Simulation summary

| compound | symmetry | functional | remark | DOS near E_F (about ±0.2 eV) [states/eV per atom] |
|---|---|---|---|---|
| PtMoSe3Te | P3m1 | GGA-PBE | - | 0.434 |
| rhombohedral GaHgTe₂ | R3̄m | RPBE | doubtful | 0.203 |